According to DFT-PBEsol, BrClCuH4O4Pb2 (P4mm, No. 99) has an enthalpy of formation of -1.03 eV/atom.
According to PET-OMat-S (machine-learned potential), AlNbTe4 (P2/m, No. 10) (remark: doubtful: it includes the strain energy of another functional's geometry) has an enthalpy of formation of -0.29 eV/atom.